Simulation summary

We ran r²SCAN on InAs:Cd (F-43m, N_Cd = 6.6×10²⁰ cm⁻³, 3.7% of In sites) (ordered neutral dopants, lattice constants fixed at pristine r2SCAN+rVV10 values) (remark: the same calculation in HSE06 missed its lab check) and found that its effect of spin-orbit interaction on the optical effective mass m*_opt (pure host, rigid bands, equal hole count) is 23 %.
When Li2PdGa (F-43m) is calculated with r²SCAN (remark: not checked against measurements), the electron-phonon interaction constant lambda is 0.436, the transport EPC constant λ_tr is 0.453 and the logarithmically averaged phonon energy ħω_log is 14.3 meV.
We ran r²SCAN-D4//ωB97X-D3(BJ) on the gas-phase dissociative ionization e⁻ + Mo(iPrCp) → Mo + iPrCp⁺ (rearranged) + 2 e⁻ (remark: not checked against measurements) and found that its thermochemical threshold at 0 K is 9.07 eV.
When gaseous TiCl2I (name: dichloroiodotitanium) is calculated with ωB97M-V//ωB97X-D3(BJ) (remark: not checked against measurements; unsure, as CCSD(T) disagrees), the AIE is 8.97 eV.
When the removal of one oxygen atom from an isolated HfOI molecule to leave HfI is calculated with PBE0-D3(BJ)//ωB97X-D3(BJ) (remark: not checked against measurements), the D_0 is 7.68 eV.
We ran r²SCAN-D4//ωB97X-D3(BJ) on gas-phase ligand exchange between ScCl₃ and SiH₂Cl₂ to form ScHCl₂ and SiHCl₃ (remark: not checked against measurements) and found that its 298 K enthalpy of the transition structure for elementary step 1 of 2 on the singlet PES relative to infinitely separated reactants is 39.4 kJ/mol.
When the gas-phase dissociation SiMe2(OEt)⁻ → SiMe(OEt) + CH3⁻ is calculated with ωB97M-V//ωB97X-D3(BJ) (remark: not checked against measurements), the reaction energy for dissociation at 0 K is 3.07 eV.
We ran r²SCAN on Cl interstitial in 1:1:2 (In:Ga:Zn) amorphous In-Ga-Zn oxide (at a site where it rests at charge -1 as a chloride ion, with Cl bonded to Zn at 2.42 Å, Zn at 2.57 Å, Zn at 2.78 Å, In at 2.90 Å, Fermi level at the conduction band minimum, against ½Cl2) (remark: a learned potential made the glass; not checked against measurements; one site in one model) and found that its defect formation energy, q = -1 is -0.45 eV.
We ran optB88-vdW//r²SCAN+rVV10 on the reaction Ru(EtCp)2 → C14H17Ru* + H* (by C-H scission; Ru(EtCp)2 = bis(ethylcyclopentadienyl)ruthenium) at a full inhibitor layer of chlorotrimethylsilane (bound by SiMe3Cl → SiC3H8Cl* + ½ H2; 1.9 per nm²), less one molecule per cell, on clean ruthenium (0001) surface (1.57 nm² supercell) (remark: not checked against measurements; the inhibitors move aside, over an unknown barrier; the reference layer relaxed to a lower form) and found that its energy of the adsorbed products relative to the separated reactants is -1.21 eV.
We ran r²SCAN+rVV10 on Si-substituted Pca2₁ HfO₂, 6.25% of cation sites ((111) film, ε_xx = ε_yy = -1%, single SQS cell (Hf₃₀Si₂O₆₄)) (remark: not checked against measurements) and found that its ε_r^S (static, mean) is 22.8, its out-of-plane static relative permittivity of the film, strain-clamped is 22.5, its one third of the trace of the optical dielectric tensor is 4.63, its static k value along the long a-axis at fixed strain is 17.9, its b-axis static k value at fixed strain is 24.9 and its clamped static relative permittivity along the polar axis c is 25.6.
When wurtzite GaN co-doped with Li (2.08% of cation sites) and Zr (4.17% of cation sites) (cell relaxed to zero stress, single Ga₄₅Zr₂LiN₄₈ SQS, all units switched together via the layered hexagonal phase) is calculated with LDA (remark: not checked against measurements), the barrier height for polarization switching is 404.9 meV per formula unit, the E_reversed − E_initial (dopants fixed in place) is -1.2 meV per formula unit and the c-axis spontaneous polarization, half the polarization change on switching is 133.8 μC/cm².
We ran r²SCAN on Si-site Se at a (001) planar stacking fault (SF) in TiSi₂ (#70) (shift vector 1/4[110], axes chosen so that b is shortest, a intermediate and c longest) (remark: not checked against measurements) and found that its E_seg at the site nearest the fault plane, negative for binding is -0.191 eV.
When a Zn atom (bonded to 4 O; 2.89 Å from the defect) at an O vacancy (charge 0; the missing O was bonded to 2 In and 1 Zn; nearest metals In at 1.8 Å, In at 1.8 Å, Zn at 2.9 Å, Zn at 3.4 Å and Ga at 3.6 Å) in InGaZnO₄ in the amorphous phase is calculated with r²SCAN (remark: not checked against measurements; a learned potential made the glass; with the core hole its sign may differ), the Zn 1s binding energy shift without final-state effects, relative to the Zn average in the defect-free film is 0.13 eV and the initial-state Zn 1s core-level binding energy shift relative to the same atom in the defect-free structure is 0.48 eV.
When the reaction Mg(C5H5)2(g) → MgC5H5* + C5H5* (dissociative adsorption; MgC5H5 goes to the N atom and C5H5 to the In atom) at two bonded surface atoms (bare In and bare N) on clean (10-10) face of InN (1.61 nm² surface cell) is calculated with transition-state theory on RPBE//r²SCAN+rVV10 (remark: r2SCAN+rVV10 missed its lab check on barriers; a higher saddle may lie on the way; the saddle covers only a later part of the step; the saddle may be that of another motion), the log10 k_int (k_int in s⁻¹, from an intermediate) at 400 °C is 9.3, the log10 k_int (k_int in s⁻¹, from an intermediate) at 550 °C is 9.9 and the log10 k_int (k_int in s⁻¹, from an intermediate) at 700 °C is 10.4.
We ran harmonic transition-state theory on optB88-vdW//rev-vdW-DF2 on CNH* -> CN* + H* on RhSi(011) with the MnP structure, Si-terminated, in the b < a < c setting (remark: the same calculation in rev-vdW-DF2 missed its lab check on barriers) and found that its log10 k_fwd (s⁻¹) at 200 °C is 6.2, its log10 k_fwd (s⁻¹) at 300 °C is 7.6, its log10 k_fwd (s⁻¹) at 400 °C is 8.6 and its log10 of the backward rate constant in site⁻¹ s⁻¹ at 300 °C and unit coverages is 3.6.
We ran CCSD(T)//PBE0-D3(BJ) on the gas-phase reaction AlCpI2 → AlCp + I2 (remark: the same calculation in ωB97M-V missed its lab check on main-group barriers; the saddle lies below the separated products; a bond opens before this saddle, over an unknown barrier) and found that its ΔH‡_298 (single step) is 280.9 kJ/mol.
When gaseous GaHF2 (name: difluorohydridogallium) is calculated with ωB97X-D3(BJ), the Hirshfeld charge q(Ga) is 0.68 e, the Hirshfeld charge q(H) is -0.07 e and the per-atom F Hirshfeld charge is -0.30 e.
When a vacuum-separated HfO₂ (101) slab containing 8 cation planes and constructed from the non-centrosymmetric orthorhombic structure (space group Pca2_1) (polar direction c, 36 Å² surface cell with 2 F⁻ attached to the positive face and 2 O exchanged for F on the negative face) is calculated with LDA on r²SCAN+rVV10 geometries (remark: not checked against measurements; it may have no barrier to the lower form; only metastable), the vacuum level difference between the polar faces (positive minus negative) is 0.36 eV.
We ran rev-vdW-DF2 on Ti(C₂H₄)Br₃ adsorbed on an aluminum-terminated γ-TiAl(110) slab (remark: this method missed its lab check) and found that its ΔE_form (ref. Ti(s), HBr(g), CH₄(g), H₂(g)) is -3.97 eV.
When gaseous HfCl3(acac) (name: (acetylacetonato)trichlorohafnium) is calculated with binary-encounter-Bethe (BEB) theory on Hartree-Fock orbitals with an ωB97M-V threshold (remark: not checked against measurements; Hartree-Fock's electronic state may differ from DFT's), the maximum total electron-impact ionization cross section is 25.3 Å² and the position of the maximum in the electron ionisation cross-section is 78 eV.
We ran r²SCAN on Ta on Mo's site in Mo (Im-3m) (remark: the same calculation in PBEsol missed its lab check) and found that its principal value of the isotropic elastic dipole tensor, P (positive = expansive) is 3.4 eV.
When a suspended (111)-oriented film, 0.89 nm in thickness, of Ir (#225) (conduction along [1-21] at 300 K, 4 atomic planes thick) is calculated with PBEsol + non-self-consistent spin-orbit coupling on rescaled r²SCAN geometries (remark: not checked against measurements), the ballistic Landauer conductance per unit width at μ − E_F = -0.2 eV is 18.9 G₀/nm, the ballistic Landauer conductance per unit width at μ − E_F = -0.1 eV is 18.0 G₀/nm, the ballistic Landauer conductance per unit width at μ − E_F = +0.1 eV is 17.1 G₀/nm and the ballistic Landauer conductance per unit width at μ − E_F = +0.2 eV is 17.6 G₀/nm.
When a substitutional magnesium impurity at the gallium site (MgGa) in GaN (lowest-energy configuration for each charge state) is calculated with r²SCAN (remark: not checked against measurements), the lowest principal elastic dipole moment at charge -1 and E_F = E_v (positive sign: defect expands the lattice) is 2.9 eV, the middle eigenvalue of the elastic dipole tensor, charge state -1, E_F at the valence band maximum (positive for lattice expansion) is 2.9 eV and the largest eigenvalue of the defect force-dipole tensor at charge -1, with the Fermi level at the valence band edge (positive when the defect expands the lattice) is 4.7 eV.
We ran PBE0-D3(BJ)//ωB97X-D3(BJ) on the gas-phase dissociative ionization e⁻ + MoCl3(NEt2) → MoCl2(NEt2) + Cl⁺ + 2 e⁻ (remark: not checked against measurements) and found that its thermochemical threshold at 0 K is 16.39 eV.